DFT results

Task: estimate the DFT-r2SCAN result for a pair of Cu_Zn and Zn_Cu antisite defects in CuZn2AlS4 [I-42m, No. 121] (charge: 0).
Answer: energy to exchange two nearby atoms 0.32 eV

Task: estimate the DFT-HSE06 result for the Sr2H3I(10-11) surface [P-3m1, No. 164] (terminated by a half-occupied layer of H over H and Sr2I, from the bulk band edges).
Answer: electron affinity 1.34 eV

Q: What does DFT-r2SCAN give for a neutral platinum-site vacancy in Sc2NiPtC [P4/mmm, No. 123] (platinum-rich environment)?
A: The defect formation energy is 2.22 eV.

Q: What does r2SCAN+U give for the Y2V2O7(010) surface [P-1, No. 2] (terminated by O over O and YV)?
A: The surface energy is 0.92 J/m2.

Q: What does DFT-HSE06 give for Sr on Hf's site next to Ti on Hf's site in monoclinic HfO2 [P21/c] (remark: the host may rearrange around Sr_Hf–Ti_Hf(+1); a lower state of Sr_Hf–Ti_Hf(+1) may be missing; the host may rearrange around Sr_Hf(+2))?
A: The binding energy (positive if they attract) (Fermi level at the host's own trapped hole's level) is 0.26 eV.

Task: estimate the DFT-HSE06 result for the bismuth selenide(001) surface [C2/m, No. 12] (terminated by 2 Se over Bi, from the bulk band edges).
Answer: electron affinity 5.16 eV

Q: What does DFT-HSE06 give for lithium incorporated on the mercury sublattice in ordered Hg0.75Zn0.25S [P-43m, No. 215]?
A: The transition level above valence band (+1/-1) is 0.21 eV and the transition level below conduction band (+1/-1) is 0.83 eV.

Task: estimate the DFT-r2SCAN result for the (101) surface of Ag2GaBSe4 [I-4] (ending in Ag over Se, from the bulk band edges).
Answer: ionization energy 5.35 eV

Q: What does DFT-HSE06 give for B on Si's site next to a vacancy of N in beta-Si3N4 [P63/m] (remark: B_Si–v_N(-2) has rearranged away from the named sites)?
A: The metastable transition level above valence band (-1/-2) is 4.53 eV and the metastable transition level below conduction band (-1/-2) is 1.25 eV.

Q: What does r2SCAN+rVV10 on a learned potential's paths give for migration of the zinc interstitial in Ba2ZnSb2 [Ibam, No. 72] (ion charge: 2, path: the easiest that leads in all three directions)?
A: The migration barrier in all three directions is 1.37 eV.

Q: What does DFT-r2SCAN give for a chemically disordered alloy of ZnxPb1−xS (x = 0.756) [F-43m, No. 216] (remark: The cell didn't keep the structure that is given, since its atoms moved up to 1.6 Å from their sites and it was strained by 4%, so its values are those of a distorted form)?
A: The volume is 22.2 Å³/atom.

Task: estimate the r2SCAN with HSE06 band edges result for Zn vacancy in LaYZn2As2O2 [P4mm] (in the growth that favours it most) (remark: further charges may be stable).
Answer: formation energy with Fermi level in mid gap 0.10 eV

Task: estimate the r2SCAN+rVV10 with HSE06 band edges result for a chlorine-site vacancy in TlRe3Se4Cl2 [P-1, No. 2] (2i site at (0.08, 0.92, 0.24), under the growth conditions most favorable for the defect).
Answer: formation energy with Fermi level at valence band top (charge +1) 0.07 eV and formation energy with Fermi level at valence band top (charge 0) 1.25 eV

Q: What does r2SCAN+U give for the RbMnP2O7(110) surface [P2_1/c, No. 14] (terminated by O over a half-occupied layer of Rb2O2 and Rb)?
A: The moment within spheres of topmost atoms (Mn) is 3.31 μB.

Q: What does r2SCAN with HSE06 band edges give for cerium incorporated on the cadmium sublattice in chalcopyrite cadmium silicon phosphide?
A: The unpaired electrons (charge +1) is 1 and the unpaired electrons (charge 0) is 2.

Q: What does DFT-r2SCAN give for a pair made of nitrogen incorporated on the oxygen sublattice and scandium incorporated on the magnesium sublattice in magnesium oxide?
A: The lowest energy found relative to the nearest pair (charge 0, 3.64 Å apart) is 0.61 eV and the lowest energy found relative to the nearest pair (charge 0, 4.7 Å apart) is 0.66 eV.

Q: What does DFT-r2SCAN give for the rhodium(100) surface (terminated by Rh over Rh)?
A: The surface energy is 2.67 J/m2.

Task: estimate the r2SCAN with HSE06 band edges result for oxygen incorporated on the fluorine sublattice in LiSeF5 [Cc, No. 9] (4a site at (0.33, 0.48, 0.3)).
Answer: unpaired electrons (charge +1) 0.00, unpaired electrons (charge 0) 1 and unpaired electrons (charge -1) 0.00

Q: What does DFT-r2SCAN give for Sc4As3Se [Cmmm, No. 65]?
A: The volume is 20.5 Å³/atom.

Task: estimate the r2SCAN+rVV10 result for the KPrSiS4(10-1) surface [P2_1, No. 4] (terminated by Pr over S).
Answer: surface energy 0.52 J/m2

Q: What does r2SCAN with HSE06 band edges give for a beryllium-site vacancy in ZnBe2S3 [Fdd2, No. 43] (8a site at (0, 0, 0.5)) (remark: further charges may be stable)?
A: The zero phonon line (electron capture at charge -1) is 2.57 eV, the relaxation energy (electron capture at charge -1) is 0.43 eV, the mean phonon energy (electron capture at charge -1) is 52 meV, the lower bound on the Huang Rhys factor (electron capture at charge -1) is 8.3, the classical barrier to nonradiative capture (electron capture at charge -1) is 2.63 eV and the emission peak if radiative (electron capture at charge -1) is 2.13 eV.

Task: estimate the DFT-HSE06 result for a pair made of magnesium incorporated on the silicon sublattice and an oxygen interstitial in 4H-silicon carbide.
Answer: binding energy (positive if they attract) (Fermi level at the valence band's top) 1.41 eV, binding energy (positive if they attract) (Fermi level at mid-gap) 1.12 eV, binding energy (positive if they attract) (Fermi level at the conduction band's bottom) -1.00 eV and binding energy (positive if they attract) (between neutral defects) 1.81 eV

Q: What does DFT-HSE06 give for a (001)-oriented surface of calcium ferrite (CaFe2O4) (terminated by O over O and Ca, from the bulk band edges)?
A: The electron affinity is 3.72 eV.

Task: estimate the DFT-HSE06 result for a bismuth-site vacancy in Ba2BiInS5 [Cmc2_1, No. 36].
Answer: transition level above valence band (-1/-3) 1.17 eV and transition level below conduction band (-1/-3) 1.10 eV